Computed values

Ba2CaWO6 [C2/m]; DFT (r2SCAN); average bond length from Ba to its 12 closest atoms 2.980 Å
orthorhombic BaCa3Sn2Bi2 [Fmmm, #69]; DFT (r2SCAN); average bond length from Ba to its 12 closest atoms 3.568 Å
monoclinic BaSr3Li3AgAs4 [Cm, #8]; DFT-PBEsol; average bond length from Ba to its 12 closest atoms 3.377 Å; average bond length from Sr to its 12 closest atoms 3.295 Å
monoclinic Li4Ba3SrP4 [C2/m, #12]; DFT-PBEsol; average bond length from Ba to its 12 closest atoms 3.334 Å; average bond length from Sr to its 12 closest atoms 3.253 Å
monoclinic Ba3CaZn4Ge4 [C2/m, #12]; DFT (r2SCAN); average bond length from Ba to its 12 closest atoms 3.491 Å; average bond length from Ca to its 12 closest atoms 3.377 Å